First-principles data

With HSE06, on r²SCAN's cells, we obtain for lithium zirconium nitride (#164) a pressure derivative of the HSE06 energy gap of 3.3 meV per GPa. Calculations on La2NbReN6 (#146) with HSE06, on r²SCAN+rVV10's cells yield a pressure derivative of the HSE06 energy gap of -17.2 meV per GPa.